PBEsol gives PbSrZr2O6 in P4/mmm (on the lattice of CaSrZr2O6) a mean distance to the nearest neighbour of 2.224 Å and a mean distance from the Pb site to its 12 nearest neighbours of 2.936 Å.
PBE predicts that Al13Os4 in C2/m (+1.5% uniaxial strain along [100], other dimensions held) has a mean distance to the nearest neighbour of 2.578 Å, a shortest distance from Al to its first shell of neighbours of 2.511 Å and a longest distance from Al to its first shell of neighbours of 3.360 Å.
PBEsol predicts that Li2F in P-3m1 (+1.6% uniaxial strain along [11-20], other dimensions held) has a mean distance to the nearest neighbour of 2.010 Å, a shortest distance from Li to its first shell of neighbours of 2.010 Å and a longest distance from Li to its first shell of neighbours of 2.034 Å.
PBEsol predicts that a two-dimensional (2D) nanosheet of In2SbI has a mean distance to the nearest neighbour of 2.953 Å, a height between the outermost atoms of 5.827 Å, a lattice constant a of 4.560 Å and a mean distance from the I site to its 4 nearest neighbours of 3.391 Å.
PBE gives zirconium silicon sulfide (ZrSiS) in P4/nmm (+1.6% uniaxial strain along [100], other dimensions held) a mean distance to the nearest neighbour of 2.632 Å, a shortest distance from Si to its first shell of neighbours of 2.530 Å and a longest distance from Si to its first shell of neighbours of 2.836 Å.
PBEsol predicts that a two-dimensional (2D) nanosheet of zirconium nitride iodide (ZrNI) has a mean distance to the nearest neighbour of 2.440 Å, a height between the outermost atoms of 6.905 Å, a lattice constant a of 3.691 Å and a mean distance from the I site to its 6 nearest neighbours of 3.201 Å.
PBE+D3(BJ) gives ordered ScTe0.5Se0.5 in P3m1 (-2.25% uniaxial strain along [1-100], other dimensions held) a mean distance to the nearest neighbour of 2.744 Å, a shortest distance from Te to its first shell of neighbours of 2.782 Å and a longest distance from Te to its first shell of neighbours of 2.906 Å.
PBE gives Mg2SnGeO6 in R3 (+1.5% shear strain between [0001] and [11-20]) a mean distance to the nearest neighbour of 1.975 Å, a shortest distance from O to its first shell of neighbours of 1.895 Å and a longest distance from O to its first shell of neighbours of 2.284 Å.